layered hexagonal MgMoN2, under biaxial strain of +3% in the (0001) plane
functional: TASK
calculated energy gap: 0.3 eV

BaSiClF5 in I4mm
functional: PBEsol
frequency of the highest optical mode at Γ in the computed cell: 712.9 1/cm

MgCdZn2Te4 (magnesium cadmium zinc telluride) in P-42m
functional: PBEsol
formation energy per atom: -0.5 eV atom⁻¹

KScCdF6 (potassium scandium cadmium fluoride) in P312
functional: HSE06
calculated energy gap: 7.3 eV